DFT results

| Compound | Space group | Case | expt. | Functional | ΔH_f [eV atom⁻¹] |
|---|---|---|---|---|---|
| Ca3In2Ge3O12 | Ia-3d, cubic | - | - | r2SCAN | -2.42 |
| Sb2Se2S | R-3m | - | - | vdW-DF3-opt2 | -0.28 |
| BaRhZn3 | Imma | - | - | r²SCAN+rVV10 | -0.37 |
| SrRuO4 | I4_1/a, tetragonal | - | - | r2SCAN | -1.81 |
| HgTe | F-43m | - | formation enthalpy = -7.6 kcal/mol, or -0.165 eV/atom (298 K) | r2SCAN | -0.20 |
| Fe5(PO4)4 | P-1, triclinic | - | - | HSE06 | -2.12 |
| Mg2Cu | Fddd, orthorhombic | - | formation enthalpy = -6.95 kcal/mol (298 K) | r2SCAN | -0.10 |
| LaAuSb2 | P4/nmm, tetragonal | - | - | r2SCAN | -0.87 |
| Pd3Pt2 | I4/mmm, tetragonal | - | - | PBEsol | -0.03 |
| Mn7Fe | P4/mmm, tetragonal | - | - | r2SCAN | 0.04 |
| FeCo6In3 | P21/m | - | - | r2SCAN | 0.10 |
| VBe7Sn8Sb16 | P1, triclinic | - | - | r2SCAN | -0.01 |
| CaCuAs | P63/mmc | - | - | r2SCAN | -0.95 |
| Co6Ni5 | P-1, triclinic | - | - | r2SCAN | 0.01 |
| CeBi3S6 | P2_1/m, monoclinic | - | - | r²SCAN+rVV10 | -0.94 |
| Sm16YbZn7Sb32 | I-42m, tetragonal | - | - | r²SCAN+rVV10 | -0.85 |
| Ta24VW7 | Fmmm | - | - | r2SCAN | -0.05 |
| Fe4Al3Si | Im-3m | no spin | - | r2SCAN | -0.15 |
| Li2SiO3 | Cmc2_1, orthorhombic | - | formation enthalpy = -1648.1 kJ/mol (298 K) | r2SCAN | -2.73 |
| CdAsP | Pna2_1, orthorhombic | - | - | r2SCAN | -0.15 |
| MnPd6Bi | P4/mmm | - | - | r2SCAN | -0.31 |
| Li2IrO3 | C2/c, monoclinic | NM calculation | - | r2SCAN | -1.55 |
| Ba3GaO5 | I4/mcm | - | - | r2SCAN | -2.52 |
| TlAg7Al8S16 | P1, triclinic | NM calculation | - | r2SCAN | -0.90 |